{"compound": "clean Mo(100)", "system": "recoil ejection of Mo from the surface, one run with a 8.699 eV kick on the outermost Mo, bonded to the surface by 9 Mo-Mo bonds, 25° from the outward normal at a random open azimuth, 0.79 nm² surface cell at 0 K", "method": "r²SCAN molecular dynamics", "force pulling the Mo back (at 14.05 fs) [eV/Å]": 3.56, "force pulling the Mo back (at 30.96 fs) [eV/Å]": 2.16, "force pulling the Mo back (at 46.84 fs) [eV/Å]": 1.96, "force pulling the Mo back (at 67.02 fs) [eV/Å]": 1.65, "force pulling the Mo back (at 88.89 fs) [eV/Å]": 1.39, "force pulling the Mo back (at 115.78 fs) [eV/Å]": 1.15}
{"compound": "surface reaction Si3H8* → SiH3SiHSiH3* + H* over IrSi(011), Si-terminated, axes b < a < c, with a preadsorbed Cl density of 8.9 per nm²", "system": "periodic surface cell of 1.57 square nanometres", "method": "r²SCAN+rVV10//rev-vdW-DF2", "remark": "the same calculation in rev-vdW-DF2 missed its lab check on clean surfaces' barriers; it binds differently on the clean surface; the clean surface's value is doubtful", "energy of the transition state less that on the clean surface, both relative to the gas [eV]": 0.98}
{"compound": "amorphous mixed oxide of indium, gallium and zinc in the atomic proportions 3:1:2", "system": "Zn atom (bonded to 5 O; 3.06 Å from the defect) at an O vacancy holding two H (charge 0; as two H on metals; the missing O was bonded to 2 In, 1 Ga and 1 Zn; nearest metals In at 2.0 Å, In at 2.2 Å, Ga at 2.3 Å, Zn at 2.8 Å and Ga at 3.3 Å)", "method": "r2SCAN", "remark": "not checked against measurements; a learned potential made the glass; includes a lasting rearrangement of the glass; with the core hole its sign may differ", "initial-state Zn 1s binding-energy shift (relative to its element's mean in the defect-free film) [eV]": -0.13, "initial-state Zn 1s binding-energy shift (relative to the same atom without the defect) [eV]": 0.39}
{"compound": "W on the Si site at the (101) twin boundary in MnP-type NiSi", "system": "solute coverage of one atom per 1.01 nm²", "method": "RPBE", "remark": "not checked against measurements", "segregation energy from a substitutional site in bulk NiSi (negative if bound) (most stable site) [eV]": -1.17}